Calculated properties

Q: What does hybrid DFT (HSE06) give for Al_Hf-W_Hf in monoclinic hafnium dioxide (P21/c) (in its lowest form at each charge) (remark: its two charges lie on unlike sites or axes; not checked against measurements)?
A: The ε(+1/0) − Ev is 3.22 eV, the shift per unit pressure of the (+1/0) defect level measured from the valence band edge, ET − EV is -1 meV/GPa and the pressure dependence of the (+1/0) level depth below EC, d(EC − ET)/dP is 2 meV/GPa.

Q: What does r2SCAN+rVV10 with HSE06 band edges give for Bi on S's site in wurtzite CdS (P63mc) (remark: spin-orbit coupling matters here, and is left out; an unsure finite-size correction; this method missed its lab check)?
A: The ε(+3/+1) − Ev is 0.51 eV and the Ec − ε(+3/+1) is 1.72 eV.

Task: estimate the DD-RSH-CAM + a hydrogenic model with r2SCAN's band mass result for an I_Te center in BiSbTe3 (P2/m) (an ordered alloy, on the 2n site with 1 Sb + 2 Bi neighbours at a mean 3.04 Å) (remark: an unsure finite-size correction; spin-orbit coupling matters here, and is left out; this method missed its lab check).
Answer: ε(+1/0) − Ev 0.47 eV and donor ionization energy (+1/0) 0.00 eV

Q: What does DD-r2SCAN give for Au_Si-O_i in diamond cubic elemental silicon (net spin 1 μB at charge 0 and 0 μB at charge -1)?
A: The acceptor ionization energy (0/−1) is 0.71 eV and the Ec − ε(0/−1) is 0.43 eV.

Q: What does hybrid DFT (HSE06) give for a C_O center in ordered Hf0.5Zr0.5O2 (Pc) (on the O site with 2 Hf + 2 Zr neighbours at a mean 2.19 Å, net spin 0 μB at charge +2 and 1 μB at charge +1, in a metastable form at charge +2) (remark: one charge is never the lowest (negative U))?
A: The ε(+2/+1) − Ev is 2.75 eV and the Ec − ε(+2/+1) is 2.87 eV.

Task: estimate the hybrid DFT (HSE06) result for S on N's site next to a vacancy of N in wurtzite GaN (P63mc) (in its lowest form at each charge) (remark: its two charges lie on unlike sites or axes; not checked against measurements).
Answer: ε(+1/0) − Ev 2.57 eV, shift per unit pressure of the (+1/0) defect level measured from the valence band edge, ET − EV 0 meV/GPa and pressure dependence of the (+1/0) level depth below EC, d(EC − ET)/dP 38 meV/GPa

Q: What does HISS give for a Fe_Ga center in CuAu-I ordered In0.5Ga0.5As (P-4m2) (net spin 5 μB at charge 0 and 4 μB at charge -1) (remark: this method missed its lab check)?
A: The acceptor ionization energy (0/−1) is 0.00 eV and the Ec − ε(0/−1) is 0.95 eV.

Task: estimate the HSE06 (relaxed in HSE06) result for O interstitial in amorphous InGaZnO4 (at a site where it rests at charge 0 as a peroxide ion, with O bonded to Ga at 2.04 Å, Zn at 2.16 Å, In at 2.27 Å, and O bonded to Ga at 2.06 Å, Ga at 2.15 Å, In at 2.42 Å) (remark: a learned potential made the glass; not checked against measurements, and a related check on crystals missed; one site in one model; includes a lasting rearrangement of the glass).
Answer: ε(0/−2) − Ev 1.62 eV

Q: What does DFT (r2SCAN) give for Mg_Si-P_C in 4H-carborundum (P63mc) (in its lowest form at each charge) (remark: not checked against measurements)?
A: The acceptor ionization energy (0/−1) is 0.64 eV, the shift per unit pressure of the (0/-1) defect level measured from the valence band edge, ET − EV is 3 meV/GPa and the pressure dependence of the (0/-1) level depth below EC, d(EC − ET)/dP is 0 meV/GPa.

Q: What does DD-RSH-CAM give for an O_i center in ordered GeSe0.75S0.25 (P-1) (an ordered alloy) (remark: a lower state may be missing; this method missed its lab check)?
A: The ε(0/−2) − Ev is 1.06 eV and the Ec − ε(0/−2) is 0.35 eV.

Q: What does G0W0@r2SCAN + r2SCAN relaxation energies give for a W_i center in luzonite-type Ga0.75Al0.25As (an ordered alloy) (remark: a lower state may be missing; spin-orbit coupling matters here, and is left out; less sure for a partly filled d or f shell; not converged with the cell's size; not checked against measurements)?
A: The ε(+1/0) − Ev is 0.95 eV.

Task: estimate the HISS result for a Mg_Al center in 2H-aluminium nitride (net spin 1 μB at charge 0 and 0 μB at charge -1) (remark: this method missed its lab check).
Answer: acceptor ionization energy (0/−1) 1.07 eV and Ec − ε(0/−1) 5.55 eV
Measurements on AlN (wurtzite, P63mc) find a defect level above the valence band of 0.51 eV (for Mg, acceptor).